HISS predicts that rhombohedral Ga1 Te1 Y2 [No. 166] (with the lattice vectors of La2GaTe) has a density of states within about 0.2 eV of the Fermi energy of 0.412 states/eV per atom and a Fermi velocity averaged over the Fermi surface of 5.487 10⁵ m/s.

GFN1-xTB (tight binding) predicts that monoclinic C1 Si3 [No. 12] (biaxial ε∥ = -0.75%, (001) plane) has a density of states within about 0.2 eV of the Fermi energy of 0.323 states/eV per atom, a strain-induced change in total energy of 1.004 meV/atom and an average of the two in-plane principal stresses (tension taken as positive) of -1.299 GPa.

DFT-HSE06 gives tetragonal Co1 Pd8 [No. 139] a density of states within about 0.2 eV of the Fermi energy of 0.435 states/eV per atom, a spin polarization P close to the Fermi level of -58.27 % and a maximum local spin moment of 2.575 μ_B.

r2SCAN+D3(BJ) gives V2MoPd [P4/nmm] (on the lattice of V2MoAu) a density of states within about 0.2 eV of the Fermi energy of 0.723 states/eV per atom.

r2SCAN+rVV10 predicts that tetragonal Au2 Nb3 [No. 139] (biaxial ε∥ = -2.4%, (001) plane) has a density of states within about 0.2 eV of the Fermi energy of 0.679 states/eV per atom.

DFT-r2SCAN predicts that Hf3TiPd2 [P4mm] (-1.6% biaxial strain in the (001) plane) has a density of states within about 0.2 eV of the Fermi energy of 0.661 states/eV per atom, a strain-induced change in total energy of 3.247 meV/atom and an average of the two in-plane principal stresses (tension taken as positive) of -1.674 GPa.

DFT-PBEsol gives trigonal C2 Si2 V1 W3 [No. 156] a density of states within about 0.2 eV of the Fermi energy of 0.558 states/eV per atom, a GH of 104.8 GPa, an E_VRH of 275.6 GPa, a C11 of 341.3 GPa, a C12 of 159.0 GPa and a C13 of 227.0 GPa.

r2SCAN+rVV10 gives hexagonal Nb1 Zn2 [No. 191] a density of states within about 0.2 eV of the Fermi energy of 0.321 states/eV per atom and a Fermi velocity averaged over the Fermi surface of 4.297 10⁵ m/s.

HISS predicts that TiS [P63/mmc] has a density of states within about 0.2 eV of the Fermi energy of 0.336 states/eV per atom and a Fermi velocity averaged over the Fermi surface of 3.278 10⁵ m/s.

optB88-vdW gives Sc2HfGa5 [I4mm] a density of states within about 0.2 eV of the Fermi energy of 0.484 states/eV per atom.

r2SCAN+SOC predicts that orthorhombic Ca1 La1 Pt4 [No. 71] has a density of states within about 0.2 eV of the Fermi energy of 0.673 states/eV per atom.

DFT-r2SCAN predicts that orthorhombic La1 Sc3 [No. 65] has a density of states within about 0.2 eV of the Fermi energy of 1.482 states/eV per atom, a GH of 25.42 GPa, an E_VRH of 63.43 GPa, an unscreened plasma energy averaged over polarisation directions of 3.110 eV, a ρ × λ (directional average) of 13.19 10⁻¹⁶ Ω m² and a Poisson's ratio (Hill) of 0.248.

DFT-PBEsol gives MgV2Ga4 [I4/mmm] a density of states within about 0.2 eV of the Fermi energy of 0.522 states/eV per atom, a GH of 53.43 GPa, an E_VRH of 139.4 GPa, a C11 of 154.3 GPa, a C12 of 129.8 GPa and a C13 of 69.54 GPa.

HISS predicts that BaSrMg4 [Imm2] (on the lattice of BaSrAl4) has a density of states within about 0.2 eV of the Fermi energy of 0.587 states/eV per atom.

DFT-r2SCAN predicts that orthorhombic Al1 Ti1 W1 [No. 42] has a density of states within about 0.2 eV of the Fermi energy of 0.760 states/eV per atom.

HSEsol predicts that tetragonal Al4 Cu1 Ir5 [No. 123] (with the lattice vectors of Ni5CuAl4) has a density of states within about 0.2 eV of the Fermi energy of 0.151 states/eV per atom.

MS-B86bl predicts that monoclinic Se6 Sn2 Ti1 [No. 12] has a density of states within about 0.2 eV of the Fermi energy of 0.235 states/eV per atom.

DFT-r2SCAN gives trigonal Hf3 P4 V1 [No. 156] (with the lattice vectors of Hf3TiP4) a density of states within about 0.2 eV of the Fermi energy of 0.459 states/eV per atom, a spin polarization P close to the Fermi level of 43.12 % and a maximum local spin moment of 1.754 μ_B.

mBEEF gives hexagonal Ag1 Ga1 Hf1 [No. 187] (with the lattice vectors of HfAgSi) a density of states within about 0.2 eV of the Fermi energy of 0.451 states/eV per atom and a Fermi velocity averaged over the Fermi surface of 5.450 10⁵ m/s.

HSE12+SOC predicts that orthorhombic Al1 Ga1 Y1 Zn2 [No. 44] has a density of states within about 0.2 eV of the Fermi energy of 0.160 states/eV per atom.

DFT-HSE06 gives HfAg [P21/m] a density of states within about 0.2 eV of the Fermi energy of 0.774 states/eV per atom, a Fermi velocity averaged over the Fermi surface of 3.079 10⁵ m/s, a GH of 18.34 GPa, an E_VRH of 52.14 GPa, a Poisson's ratio (Hill) of 0.421 and a longitudinal sound speed in the polycrystalline material of 3.372 km s⁻¹.

rVV10 gives trigonal Mo1 S1 Se3 Ti1 [No. 156] (biaxial ε∥ = -0.8%, (0001) plane) a density of states within about 0.2 eV of the Fermi energy of 0.350 states/eV per atom, a strain-induced change in total energy of 1.514 meV/atom and an average of the two in-plane principal stresses (tension taken as positive) of -1.481 GPa.

DFT-r2SCAN gives tetragonal Au2 Cu1 Ta1 [No. 123] a density of states within about 0.2 eV of the Fermi energy of 0.474 states/eV per atom and a Fermi velocity averaged over the Fermi surface of 7.084 10⁵ m/s.

DFT-PBEsol gives Cu3Ag [Cmmm] a density of states within about 0.2 eV of the Fermi energy of 0.295 states/eV per atom and a Fermi velocity averaged over the Fermi surface of 9.714 10⁵ m/s.

rVV10 predicts that 3R-NbSe2 has a density of states within about 0.2 eV of the Fermi energy of 0.994 states/eV per atom and a Fermi velocity averaged over the Fermi surface of 2.236 10⁵ m/s.

DFT-PBEsol predicts that Ba2PtAu [Amm2] has a density of states within about 0.2 eV of the Fermi energy of 0.543 states/eV per atom and a Fermi velocity averaged over the Fermi surface of 5.255 10⁵ m/s.

DFT-r2SCAN predicts that tetragonal Bi1 Cd1 Cs1 [No. 129] (+3.6% [100]/[001] shear strain) has a density of states within about 0.2 eV of the Fermi energy of 0.095 states/eV per atom, a strain-induced change in total energy of 0.715 meV/atom and a stress in shear of 0.169 GPa.

r2SCAN+rVV10 gives hexagonal Mo1 Nb1 Ru4 [No. 187] (with the lattice vectors of NbW4Mo) (remark: doubtful: the average over energy may be far from the value at the Fermi level itself, and can even change the other way) a density of states within about 0.2 eV of the Fermi energy of 0.503 states/eV per atom.

LAK predicts that tetragonal Cu1 Mo1 Ti1 [No. 129] (biaxial ε∥ = -0.75%, (100) plane) has a density of states within about 0.2 eV of the Fermi energy of 0.467 states/eV per atom.

optB86b-vdW predicts that tetragonal Ni1 Pt2 Ru3 [No. 123] ((100) biaxial strain, ε∥ = +1.5%, ε⊥ = 0) has a density of states within about 0.2 eV of the Fermi energy of 1.422 states/eV per atom, a strain-induced change in total energy of 11.73 meV/atom and an average of the two in-plane principal stresses (tension taken as positive) of 9.052 GPa.

DFT-PBEsol gives tetragonal In1 Nb1 Ta2 [No. 123] (with the lattice vectors of Zr2NbIn) a density of states within about 0.2 eV of the Fermi energy of 0.568 states/eV per atom, an unscreened plasma energy averaged over polarisation directions of 3.534 eV, an intraband plasma frequency ωp (E ∥ ab) of 3.962 eV, a ρ × λ (directional average) of 17.12 10⁻¹⁶ Ω m² and a (ρλ)_ab of 13.71 10⁻¹⁶ Ω m².

DFT-r2SCAN gives BaSrAg4Ge2Si2 [Amm2] (+4.5% biaxial strain in the (001) plane) a density of states within about 0.2 eV of the Fermi energy of 0.360 states/eV per atom and an average of the two in-plane principal stresses (tension taken as positive) of 4.051 GPa.